Computed values

PET-OMat-S (machine-learned potential) run on SnTiSc2N (No. 123), In replacing Sc (InSc), 1 in 12 finished: substitution energy = 3.0 eV